r2SCAN+rVV10 predicts that SiF4/(2×1)-O/Mo(110) with half a monolayer of threefold-site O (coverage 0.89 per nm², reacted: split into SiF3 (on O) and F (on Mo), 1 Si-F bond opened) (remark: not checked against measurements; other products may be lower) has a reactive adsorption energy from the gas (negative if exothermic) of -0.84 eV.

RPBE-D3//r2SCAN+rVV10 gives Ga(NMe2)3 adsorbed on hydroxylated wurtzite ZnO(10-10), with 3.0 terminal OH, 3.0 bridging OH and 3.0 H2O per nm² (coverage 0.75 per nm², reacted: GaC6H19N3 (with H from the surface, on O)) (remark: not checked against measurements; counts from the monomer, though the vapour can be largely dimers; other products may be lower) a reactive adsorption energy from the gas (negative if exothermic) of -2.14 eV.

r2SCAN+rVV10 predicts that AlCl3 adsorbate on a hydroxylated monoclinic HfO2(001) surface with a bridging OH coverage of 7.6 per nm² (coverage 0.95 per nm², reacted: split into AlCl2 (on Hf and O) and Cl (on Hf), 1 Al-Cl bond opened) (remark: not checked against measurements; counts from the monomer, though the vapour can be largely dimers; other products may be lower) has a reactive adsorption energy from the gas (negative if exothermic) of -3.35 eV.

r2SCAN+rVV10 gives FNO adsorbate on the clean (111) surface of copper (coverage 1.14 per nm², reacted: split into F (on Cu) and NO (on Cu), 1 F-N bond opened) (remark: this method missed its lab check) a reactive adsorption energy from the gas (negative if exothermic) of -2.35 eV.

r2SCAN+rVV10 gives NbCl5 adsorbed on the clean anatase TiO2(101) surface (coverage 0.86 per nm², reacted: split into NbCl4 (on O and Ti) and Cl (on Ti), 1 Nb-Cl bond opened) (remark: not checked against measurements; other products may be lower) a reactive adsorption energy from the gas (negative if exothermic) of -2.51 eV.

rev-vdW-DF2//r2SCAN+rVV10 gives S adatom on H-terminated Si(111) (one H per top-layer Si atom) (coverage 0.87 per nm², reacted: SH (with H from the surface, on Si)) (remark: not checked against measurements; other products may be lower) a reactive adsorption energy from the gas (negative if exothermic) of -3.83 eV.

HSE06-D3//r2SCAN+rVV10 gives NO at the H-terminated 4H-SiC(0001) surface, one H atom per topmost Si (coverage 1.02 per nm², reacted: NOH (with H from the surface, on Si)) (remark: not checked against measurements; other products may be lower) a reactive adsorption energy from the gas (negative if exothermic) of -1.29 eV.

RPBE-D3//r2SCAN+rVV10 gives hexafluorobutadiene adsorbed on bare β-Ga2O3(010) (coverage 0.73 per nm², reacted: split into F (on Ga) and C4F5 (on Ga and O), 1 C-F bond opened) (remark: not checked against measurements; the surface is metastable, as it has a lower form; other products may be lower) a reactive adsorption energy from the gas (negative if exothermic) of -3.05 eV.

rev-vdW-DF2 gives NH2 on the clean Ta-terminated (0001) surface of θ-TaN (coverage 1.12 per nm², reacted: split into NH (on Ta) and H (on Ta), 1 N-H bond opened) (remark: the same calculation in r2SCAN+rVV10 missed its lab check; the surface is metastable, as it has a lower form; other products may be lower) a reactive adsorption energy from the gas (negative if exothermic) of -6.38 eV.

r2SCAN+rVV10 predicts that F2 adsorbed on amorphous Al2O3 with 7.2 F per nm² (coverage 0.90 per nm², reacted: split into 2 × F (on Al), 1 F-F bond opened) (remark: not checked against measurements; one small patch, and a learned potential made the glass; the surface is metastable, as it has a lower form; other products may be lower) has a reactive adsorption energy from the gas (negative if exothermic) of -3.43 eV.

RPBE-D3//r2SCAN+rVV10 predicts that InMe3 adsorbed on Si0.5Ge0.5(100)-(2×1), with one H on each dimer atom (coverage 0.82 per nm², reacted: split into InCH3 (on Ge) and 2 × CH3 (on Si), 2 In-C bonds opened) (remark: not checked against measurements; one random arrangement of the alloy; other products may be lower) has a reactive adsorption energy from the gas (negative if exothermic) of -0.75 eV.

r2SCAN+rVV10 predicts that trimethylsiloxy-functionalized α-cristobalite SiO2(101) (2.4 OSiMe3 and 2.4 OH per nm²) with adsorbed SiH3 (coverage 0.61 per nm², reacted: split into SiCH5 (with CH3 from the surface, unbound) and H (on Si), 1 Si-H bond opened) (remark: not checked against measurements; one of several forms of this termination; other products may be lower) has a reactive adsorption energy from the gas (negative if exothermic) of -0.23 eV.

rev-vdW-DF2 gives ZrCl4 on O-capped TiN(111), one full O layer on the next layer's N sites (coverage 1.08 per nm², reacted: split into ZrCl3 (on O) and Cl (on Ti), 1 Zr-Cl bond opened) (remark: not checked against measurements; an idealized termination; other products may be lower) a reactive adsorption energy from the gas (negative if exothermic) of -1.38 eV.

HSE06-D3//r2SCAN+rVV10 gives B2H6 adsorbed on bare AlN(10-10) (coverage 1.08 per nm², reacted: 1 of its B on 1 N, 1 of its B on 1 Al, rearranged, and in the adsorbate 1 B-H bond opened) (remark: not checked against measurements; other products may be lower) a reactive adsorption energy from the gas (negative if exothermic) of -2.68 eV.

ωB97M-V//r2SCAN+rVV10 gives MoO2Cl2 adsorbed on hydroxylated bixbyite Y2O3(111), with 3.1 bridging OH per nm² (coverage 0.52 per nm², reacted: split into MoO2Cl (on O and Y) and Cl (on Y), 1 Mo-Cl bond opened) (remark: not checked against measurements; other products may be lower) a reactive adsorption energy from the gas (negative if exothermic) of -3.37 eV.

ωB97M-V//r2SCAN+rVV10 gives PH3 precursor or reactant on an unpassivated β-Si3N4(0001) surface (coverage 0.67 per nm², reacted: split into PH2 (on Si) and H (on N), 1 P-H bond opened) (remark: not checked against measurements; the surface is metastable, as it has a lower form; other products may be lower) a reactive adsorption energy from the gas (negative if exothermic) of -2.12 eV.